Computed values

Q: What does HSE06 give for a Ti–Hf defect pair (Ti_Zr–Hf_Zr) in monoclinic zirconia (space group P21/c, monoclinic) (charge -2, spin 1, about C1 symmetry, nucleus: Ti with 7 O at 2.15 to 2.34 Å, part of the defect and with the most spin) (remark: transition-metal guests' couplings missed their lab check; much of the isotropic part may be the PAW potential's error; the orbital term is left out, and may be large)?
A: The isotropic HFCC of titanium-47 is 39.8 MHz.